{"formula": "V2TiSi6", "sg": "C222", "xc": "r²SCAN", "density of electronic states g(E) within roughly 0.2 eV on either side of the Fermi level [states/eV per atom]": 0.312}
{"formula": "Y2Sb", "sg": "P4/nmm", "xc": "r²SCAN+SOC", "density of electronic states g(E) within roughly 0.2 eV on either side of the Fermi level [states/eV per atom]": 0.742}
{"formula": "Zn3AuPt2", "sg": "P4/mmm", "case": "(110) facet, 8.0 Å slab", "xc": "HSE06", "remark": "doubtful", "density of electronic states g(E) within roughly 0.2 eV on either side of the Fermi level [states/eV per atom]": 0.264}
{"formula": "HfZrBiSb", "case": "(11-20) film, about 10 Å thick, with Pb for the outermost Bi", "xc": "rMS-RPBEl", "density of electronic states g(E) within roughly 0.2 eV on either side of the Fermi level [states/eV per atom]": 0.650}
{"formula": "Co3ZrHf2", "sg": "P4/mmm", "case": "(110) facet, 6.6 Å slab", "xc": "PBEsol", "density of electronic states g(E) within roughly 0.2 eV on either side of the Fermi level [states/eV per atom]": 0.700, "max. atomic spin moment m_s [μ_B]": 0.000}
{"formula": "Sn3GaSc2", "case": "(001)-oriented slab, ca. 8 Å thick, in the ordered crystal's own setting, outermost Sn sites occupied by Zn", "xc": "MVS", "remark": "doubtful", "density of electronic states g(E) within roughly 0.2 eV on either side of the Fermi level [states/eV per atom]": 0.849}
{"formula": "CoZrSi", "sg": "Pnma", "case": "(001) facet, 17.6 Å slab", "xc": "r²SCAN+SOC", "density of electronic states g(E) within roughly 0.2 eV on either side of the Fermi level [states/eV per atom]": 0.752}
{"formula": "Ti2GeN", "sg": "R-3m", "case": "(11-20) facet, 9.0 Å slab", "xc": "LDA", "density of electronic states g(E) within roughly 0.2 eV on either side of the Fermi level [states/eV per atom]": 0.744}
{"formula": "CsCl-type uranium antimonide", "case": "(110) facet, 7.8 Å slab", "xc": "PBEsol+SOC", "density of electronic states g(E) within roughly 0.2 eV on either side of the Fermi level [states/eV per atom]": 2.605, "max. atomic spin moment m_s [μ_B]": 2.432, "maximum absolute m_orb over all atomic sites [μ_B]": 2.733}
{"formula": "MgCoGa2", "sg": "P21/c", "case": "(010) surface, 10.7 Å film", "xc": "r²SCAN", "density of electronic states g(E) within roughly 0.2 eV on either side of the Fermi level [states/eV per atom]": 0.485}
{"formula": "IrGe4", "sg": "Ccce", "case": "(001) facet, 5.7 Å slab", "xc": "r²SCAN+SOC", "density of electronic states g(E) within roughly 0.2 eV on either side of the Fermi level [states/eV per atom]": 0.450}
{"formula": "NbZr5C5", "sg": "C2/m", "case": "(100) facet, 9.8 Å slab", "xc": "HSE06", "density of electronic states g(E) within roughly 0.2 eV on either side of the Fermi level [states/eV per atom]": 0.293}
{"formula": "MnZrGe", "sg": "Pnma", "case": "(010) facet, 3.7 Å slab", "xc": "SCAN+rVV10", "density of electronic states g(E) within roughly 0.2 eV on either side of the Fermi level [states/eV per atom]": 0.629, "spin polarization ratio near the Fermi energy [%]": -43.99, "max. atomic spin moment m_s [μ_B]": 3.762}
{"formula": "TiPdSi", "sg": "P-62m", "case": "(10-10) surface, 9.2 Å film", "xc": "r²SCAN", "density of electronic states g(E) within roughly 0.2 eV on either side of the Fermi level [states/eV per atom]": 0.805}
{"formula": "Nb2S", "sg": "P4/nmm", "case": "(100) facet, 6.7 Å slab", "xc": "PBEsol", "density of electronic states g(E) within roughly 0.2 eV on either side of the Fermi level [states/eV per atom]": 1.131}
{"formula": "MgSc2N", "sg": "P63/mmc", "case": "(11-20) surface, 8.0 Å film", "xc": "GAM", "density of electronic states g(E) within roughly 0.2 eV on either side of the Fermi level [states/eV per atom]": 1.022}